Q: What does DFT (PBEsol) give for the band of the antisymmetric Si-C stretch of CH3 bonded to Si (mixed with the rock of CH3 bonded to Si; skeletal bend at Si bonded to two C, N and O; one mode per cell) at the reacting site before the step O-H* + O-SiMe2(NMe2)* → (O)2SiMe2* + HNMe2 (earlier: SiMe2(NMe2)2 binds at O-H and loses NMe2 as HNMe2) on amorphous SiO2 surface carrying 4.1 × 10¹⁴ OH/cm² (1.5 nm² supercell) (remark: one small patch, and a learned potential made the glass)?
A: The mean length of the bonds involved in the stretch is 1.857 Å.

Q: What does r2SCAN+rVV10 give for the band of the symmetric Si-Cl stretch of Cl bonded to Si (mixed with the Ge-Si stretch of Si bonded to three Cl and Ge; skeletal bend at Si bonded to three Cl and Ge; one mode per cell) at the reacting site after the step SiCl2(g) + Cl* → SiCl3* (at a surface Ge atom next to Ge) on Cl-terminated Si(001)-(2×1) (2.4 nm² supercell) (remark: the product may have lower forms)?
A: The mean length of the bonds involved in the stretch is 2.035 Å, the interatomic force constant along the bond axis, from the Cartesian Hessian is 15.3 eV/Å² and the relative weight of the specified vibration in the band is 62 %.

Task: estimate the DFT (PBEsol) result for the band of the Hf-O stretch of OH bonded to Hf (mixed with the torsion of OH bonded to Hf; one mode per cell) at the reacting site before the step OH* + CF3COOH → O2CCF3* + H2O on HfO2(-111) (monoclinic, hydroxylated, terminal OH 2.3/nm², bridging OH 2.3/nm²) (1.3 nm² supercell).
Answer: mean length of the bonds involved in the stretch 2.049 Å

Q: What does r2SCAN+rVV10 give for the band of the O-H stretch of weakly hydrogen-bonded OH bonded to two Al (the higher in wavenumber of 2 such; 2 modes per cell) at the reacting site after the step O-H* + MoOCl4 → O-MoOCl3* + HCl on hydroxylated α-Al2O3(0001), with 15.3 bridging OH per nm² (1.4 nm² cell) (remark: the product may have lower forms)?
A: The mean length of the bonds involved in the stretch is 0.965 Å, the interatomic force constant along the bond axis, from the Cartesian Hessian is 47.0 eV/Å² and the H-bond length d(H···Cl) is 2.29 Å.